Computed values

Q: What does WC give for Au in Im-3m (remark: doubtful)?
A: The density of states within about 0.4 eV of the Fermi level is 0.301 states/eV per atom.

Q: What does PBEsol give for the neutral silicon vacancy (site 3 of 3) in NbWSi3C5 in P3m1 (40-site supercell)?
A: The density of states within about 0.4 eV of the Fermi level is 0.327 states/eV per atom.

Q: What does LDA give for a neutral Zr interstitial in LaY14Zr in P4/mmm (32-atom cell)?
A: The density of states within about 0.4 eV of the Fermi level is 1.516 states/eV per atom.

Q: What does HISS give for Ti4Co7Ge6 in Im-3m?
A: The density of states within about 0.4 eV of the Fermi level is 0.660 states/eV per atom.

Task: estimate the r²SCAN result for gallium on the germanium site in TaGe2 (tantalum germanide) in P3_212 (1 in every 18 substituted).
Answer: density of states within about 0.4 eV of the Fermi level 0.299 states/eV per atom

Q: What does PBEsol give for tungsten on the niobium site in NbRh intermetallic in P4/mmm (12.5% W substitution)?
A: The density of states within about 0.4 eV of the Fermi level is 0.778 states/eV per atom.

Task: estimate the optB86b-vdW result for Ti4NiAgAl6 intermetallic in Imm2.
Answer: density of states within about 0.4 eV of the Fermi level 0.705 states/eV per atom

Task: estimate the HSE06 result for Au substituting for Pd (site 2 of 5) in ScPd14Zn in P4/mmm (3.57% Au).
Answer: density of states within about 0.4 eV of the Fermi level 0.703 states/eV per atom